Calculations on a vacant O site near the interface of SiO2 on 4H-SiC (0001) and (000-1) (0.4 Å into the amorphous SiO2 from interface 2, the C face, (000-1), of 4H-SiC against SiO2, total charge 0, reaction: Si-C + H2 → Si-H + H-C) with r2SCAN+rVV10 (remark: one path at one site in one model; not checked against measurements) yield an energy of the initial state relative to the neutral site alone and H2 in the gas of 0.58 eV, an energy of the transition state relative to the neutral site alone and H2 in the gas of 1.37 eV and an energy of the final state relative to the neutral site alone and H2 in the gas of -1.31 eV.

Calculations on O vacancy near the amorphous HfO2/amorphous SiO2 interface (5.4 Å into the amorphous SiO2 from interface 1, total charge 0, reaction: Si-Si + H2 → Si-H + H-Si) with r2SCAN+rVV10 (remark: one path at one site in one model; not checked against measurements) yield an energy of the initial state relative to the neutral site alone and H2 in the gas of -0.12 eV and an energy of the transition state relative to the neutral site alone and H2 in the gas of 3.15 eV.

Calculations on a regular Si-O bond near the interface of amorphous SiO2 on amorphous InGaZnO4 (0.4 Å into the amorphous InGaZnO4 from interface 1, total charge 0, reaction: Si-O + H2 → Si-H + H-O) with HSE06 hybrid DFT (remark: one path at one site in one model; not checked against measurements) yield an energy of the initial state relative to the neutral site alone and H2 in the gas of 1.07 eV, an energy of the transition state relative to the neutral site alone and H2 in the gas of 2.78 eV and an energy of the final state relative to the neutral site alone and H2 in the gas of 0.95 eV.

With r2SCAN+rVV10, we obtain for an O vacancy near the interface of amorphous Al2O3 on amorphous In3GaZn2O8 (1.7 Å into the amorphous In3GaZn2O8 from interface 2, total charge 0, reaction: the O vacancy + H2 → 2 H on its cations) (remark: one path at one site in one model; an end point may not be fully relaxed; not checked against measurements) an energy of the initial state relative to the neutral site alone and H2 in the gas of 0.38 eV, an energy of the transition state relative to the neutral site alone and H2 in the gas of 1.52 eV and an energy of the final state relative to the neutral site alone and H2 in the gas of 0.39 eV.